Relaxed structures from a DFT study of C on As's site next to interstitial H in InGaAs2 (P-4m2); In and Ga in alternate (001) planes (the real alloy is mostly random)

They can include metastable forms, forms that only their symmetry keeps from distorting, and reference structures, such as a clean host or a free molecule. Many lattices were held, and may come from another functional. Learned potentials proposed many of the starting structures, and made any amorphous part.

A supercell with the defect (31 As, 1 C, 16 Ga, 1 H and 16 In atoms), relaxed in r2SCAN:
65
Lattice="8.306 -8.306 0 8.306 8.306 0 0 0 11.8449" pbc="T T T"
In 12.444 0.062 0.008
In 4.142 4.119 0.008
In 4.038 -3.88 0.16
In 4.04 -0.261 0.175
C 3.788 -2.074 1.416
As 8.427 -2.07 1.547
As 8.334 -6.241 1.591
As 12.496 -2.067 1.573
As 4.16 2.001 1.571
As 8.334 2.1 1.598
As 12.462 2.169 1.579
As 8.299 6.239 1.561
H 4.663 -2.102 2.094
Ga 2.217 -2.093 2.668
Ga 6.244 2.085 2.917
Ga 14.551 2.052 2.91
Ga 6.255 6.22 2.95
Ga 10.474 -2.092 2.979
Ga 2.113 2.042 2.974
Ga 10.418 2.078 2.978
Ga 6.74 -2.076 3.267
As 2.087 -0.087 4.24
As 10.407 4.206 4.242
As 6.239 -4.189 4.34
As 10.393 -4.175 4.328
As 10.392 -0.011 4.329
As 14.534 -0.002 4.313
As 6.235 4.139 4.316
As 6.234 0.027 4.351
In 4.112 -4.104 5.915
In 0.024 0 5.881
In 4.1 -0.02 5.913
In 12.467 0.02 5.932
In 4.165 4.157 5.929
In 8.34 4.175 5.883
In 8.338 -4.157 5.965
In 8.34 0.031 5.969
As 8.295 -6.246 7.534
As 4.15 -2.064 7.541
As 8.296 -2.068 7.54
As 12.449 -2.068 7.518
As 4.146 2.064 7.507
As 8.289 2.112 7.541
As 12.447 2.109 7.507
As 8.293 6.239 7.498
Ga 6.227 -2.082 8.928
Ga 10.379 -2.084 8.895
Ga 14.524 -2.085 8.872
Ga 6.191 2.028 8.917
Ga 2.08 2.053 8.891
Ga 10.38 2.089 8.892
Ga 14.499 2.109 8.91
Ga 10.351 6.225 8.882
As 10.369 -4.169 10.248
As 10.368 0.002 10.246
As 14.502 0.003 10.229
As 6.201 4.134 10.231
As 6.129 -4.127 10.325
As 2.083 -0.018 10.257
As 6.13 -0.042 10.333
As 10.382 4.162 10.255
In 8.27 -4.186 11.824
In 16.587 0.004 11.806
In 8.274 0.055 11.825
In 8.282 4.168 11.814

A supercell with the defect (31 As, 1 C, 16 Ga, 1 H and 16 In atoms), relaxed in HSE06:
65
Lattice="8.306 -8.306 0 8.306 8.306 0 0 0 11.8449" pbc="T T T"
In 12.445 0.062 0.009
In 4.142 4.117 0.008
In 4.032 -3.878 0.158
In 4.037 -0.265 0.173
C 3.787 -2.075 1.408
As 8.43 -2.071 1.545
As 8.332 -6.241 1.587
As 12.498 -2.068 1.568
As 4.159 1.999 1.566
As 8.332 2.101 1.594
As 12.46 2.17 1.575
As 8.296 6.239 1.559
H 4.66 -2.101 2.084
Ga 2.219 -2.092 2.659
Ga 6.242 2.084 2.915
Ga 14.55 2.054 2.909
Ga 10.477 -2.091 2.977
Ga 2.112 2.044 2.973
Ga 10.416 2.079 2.979
Ga 6.253 6.221 2.952
Ga 6.756 -2.077 3.281
As 2.086 -0.086 4.242
As 10.408 4.208 4.245
As 10.395 -4.173 4.331
As 10.391 -0.009 4.334
As 14.534 0 4.316
As 6.234 4.138 4.319
As 6.243 -4.192 4.351
As 6.237 0.03 4.36
In 4.112 -4.105 5.916
In 0.025 -0.001 5.88
In 4.098 -0.021 5.912
In 12.468 0.02 5.93
In 4.165 4.156 5.93
In 8.34 4.172 5.88
In 8.342 -4.16 5.968
In 8.341 0.03 5.973
As 8.296 -6.248 7.533
As 4.151 -2.064 7.538
As 8.297 -2.069 7.538
As 12.451 -2.068 7.513
As 4.145 2.063 7.503
As 8.29 2.112 7.538
As 12.447 2.108 7.503
As 8.295 6.237 7.491
Ga 6.227 -2.081 8.93
Ga 10.381 -2.084 8.895
Ga 6.191 2.027 8.917
Ga 2.08 2.054 8.892
Ga 10.38 2.088 8.892
Ga 14.499 2.11 8.91
Ga 6.221 6.222 8.871
Ga 10.352 6.225 8.882
As 14.502 0.003 10.232
As 6.2 4.134 10.234
As 10.369 -4.168 10.253
As 6.127 -4.126 10.33
As 2.081 -0.017 10.261
As 6.13 -0.041 10.339
As 10.368 0.002 10.252
As 10.378 4.162 10.257
In 8.269 -4.186 11.824
In 16.585 0.003 11.806
In 8.274 0.054 11.827
In 8.279 4.169 11.813

A supercell with the defect (31 As, 1 C, 16 Ga, 1 H and 16 In atoms), relaxed in PBEsol:
65
Lattice="8.306 -8.306 0 8.306 8.306 0 0 0 11.8449" pbc="T T T"
In 12.444 0.067 0.009
In 4.141 4.121 0.008
In 4.032 -3.872 0.159
In 4.039 -0.266 0.18
C 3.792 -2.074 1.415
As 8.433 -2.07 1.544
As 8.336 -6.241 1.592
As 12.499 -2.064 1.571
As 4.161 2 1.566
As 8.335 2.102 1.598
As 12.461 2.177 1.578
As 8.299 6.241 1.56
H 4.677 -2.106 2.098
Ga 2.221 -2.099 2.656
Ga 14.551 2.049 2.908
Ga 6.244 2.082 2.916
Ga 10.476 -2.097 2.978
Ga 2.116 2.037 2.973
Ga 10.417 2.075 2.979
Ga 6.256 6.217 2.952
Ga 6.747 -2.076 3.273
As 2.083 -0.098 4.234
As 10.406 4.209 4.237
As 6.237 -4.195 4.342
As 10.394 -4.179 4.328
As 10.39 -0.014 4.329
As 14.532 -0.004 4.314
As 6.234 4.137 4.318
As 6.23 0.031 4.356
In 4.111 -4.098 5.914
In 0.024 0.002 5.879
In 4.092 -0.018 5.912
In 12.465 0.023 5.932
In 4.164 4.161 5.931
In 8.341 4.179 5.88
In 8.338 -4.153 5.963
In 8.339 0.033 5.969
As 8.295 -6.245 7.534
As 4.152 -2.059 7.544
As 8.297 -2.065 7.54
As 12.452 -2.064 7.519
As 4.145 2.066 7.507
As 8.287 2.118 7.541
As 12.446 2.114 7.504
As 8.296 6.242 7.497
Ga 6.23 -2.084 8.93
Ga 10.381 -2.086 8.894
Ga 6.19 2.023 8.919
Ga 2.08 2.053 8.891
Ga 10.38 2.086 8.889
Ga 14.499 2.108 8.908
Ga 6.222 6.22 8.873
Ga 10.353 6.225 8.883
As 10.368 0.001 10.246
As 14.501 0.003 10.229
As 6.2 4.132 10.231
As 10.367 -4.17 10.25
As 6.122 -4.129 10.328
As 2.086 -0.018 10.262
As 6.125 -0.046 10.338
As 10.381 4.161 10.255
In 8.265 -4.187 11.824
In 16.585 0.006 11.804
In 8.274 0.055 11.824
In 8.28 4.168 11.813

A supercell with the defect (31 As, 1 C, 16 Ga, 1 H and 16 In atoms), relaxed in RPBE:
65
Lattice="8.306 -8.306 0 8.306 8.306 0 0 0 11.8449" pbc="T T T"
In 12.442 0.065 0.008
In 4.138 4.127 0.004
In 4.05 -3.876 0.172
In 4.054 -0.266 0.196
C 3.822 -2.077 1.441
As 8.432 -2.07 1.528
As 8.34 -6.243 1.594
As 12.502 -2.064 1.571
As 4.161 2.007 1.563
As 8.338 2.108 1.599
As 12.462 2.171 1.578
As 8.306 6.242 1.563
H 4.695 -2.11 2.127
Ga 2.23 -2.102 2.668
Ga 14.552 2.044 2.905
Ga 6.243 2.086 2.91
Ga 10.472 -2.099 2.971
Ga 2.119 2.036 2.977
Ga 10.418 2.072 2.983
Ga 6.26 6.215 2.953
Ga 6.737 -2.078 3.255
As 2.079 -0.102 4.235
As 10.4 4.208 4.24
As 6.226 -4.198 4.333
As 10.385 -4.179 4.326
As 6.217 0.031 4.344
As 10.382 -0.018 4.327
As 14.53 -0.006 4.313
As 6.231 4.135 4.318
In 4.106 -4.091 5.915
In 12.463 -4.14 5.928
In 0.021 0.006 5.88
In 4.087 -0.018 5.912
In 12.461 0.024 5.928
In 8.337 4.181 5.884
In 8.325 -4.154 5.959
In 8.324 0.039 5.96
As 8.295 -6.244 7.536
As 4.155 -2.057 7.549
As 8.293 -2.062 7.534
As 12.451 -2.061 7.519
As 4.144 2.068 7.502
As 8.285 2.118 7.544
As 12.445 2.116 7.501
As 8.298 6.244 7.501
Ga 6.234 -2.084 8.933
Ga 10.377 -2.086 8.889
Ga 6.187 2.021 8.916
Ga 2.083 2.05 8.893
Ga 10.382 2.086 8.89
Ga 14.498 2.107 8.905
Ga 6.223 6.22 8.872
Ga 10.356 6.224 8.891
As 10.365 -4.169 10.245
As 10.367 -0.001 10.243
As 14.5 0.001 10.227
As 6.199 4.131 10.227
As 6.12 -4.135 10.325
As 2.097 -0.018 10.269
As 6.121 -0.042 10.338
As 10.394 4.157 10.262
In 8.263 -4.193 11.821
In 16.587 0.007 11.802
In 8.272 0.066 11.821
In 8.282 4.172 11.807
